First-principles data

At the rev-vdW-DF2//r²SCAN+rVV10 level, the etch step (*O)2ZrF2 + HF(g) + H2O(g) → (*O)ZrF3···*OH + H2O(g) (HF adding across the Zr-O back bond, with H2O as the proton's relay; once the site has reacted with 1 HF; Zr in place of the reacting Si atom; the site also has a dative bond to *OH) on α-cristobalite SiO2(101) with 4.9 single silanols per nm² (1.63 nm² cell) (remark: not checked against measurements; a lower adsorbed state, with the proton already passed, may exist) shows a ΔE_ads of the co-adsorbed reactant pair (negative if favorable) of -1.63 eV.

At the rev-vdW-DF2//r²SCAN+rVV10 level, the etch step (*Si)3SiH + HF(g) + H2O(g) → (*Si)2SiHF + *SiH + H2O(g) (HF breaking the Si-Si back bond, with H2O as the proton's relay) on Si(111) with one H on each top Si atom (surface unit cell of 1.15 nm²) (remark: not checked against measurements) shows a pre-reaction coadsorption energy of both molecules, negative when bound of -0.62 eV, an energy of the separated products relative to the separated reactants of -0.24 eV, an energy change from the separated reactants to the products as adsorbed, desorption not included of -0.43 eV and a desorption energy (E_des) of the gas-phase product of 0.19 eV.

At the r²SCAN+rVV10 level, the etch step (*Ge)2GeF2 + HF(g) + H2O(g) → (*Ge)GeF3 + *GeH + H2O(g) (HF breaking the Ge-Ge back bond, with H2O as the proton's relay; once the site has reacted with 1 HF) on Ge(100)-(2×1), with one H on each dimer atom (1.28 nm² cell) (remark: not checked against measurements) shows a ΔE_ads of the co-adsorbed reactant pair (negative if favorable) of -1.03 eV, an E_rxn (non-interacting products minus non-interacting reactants) of -0.13 eV, an energy of reaction from infinitely separated reactants to surface-bound products prior to desorption of -0.50 eV and a desorption energy of the gas-phase product of 0.37 eV.

At the r²SCAN+rVV10 level, the etch step (*N)2(*NH)Ti(NH2) + HF(g) + H2O(g) → (*N)2(*NH)TiF + H2O(g) + NH3(g) (HF replacing NH2, with H2O as the proton's relay; Ti in place of the reacting Si atom) on β-Si3N4(0001) with 6.0 NH2 and 6.0 NH per nm² (1.50 nm² cell) (remark: not checked against measurements) shows a ΔE_ads of the co-adsorbed reactant pair (negative if favorable) of -1.38 eV, an E_rxn (non-interacting products minus non-interacting reactants) of -1.36 eV, an energy of reaction from infinitely separated reactants to surface-bound products prior to desorption of -2.17 eV and an energy change on desorption of both gaseous product molecules of 0.81 eV.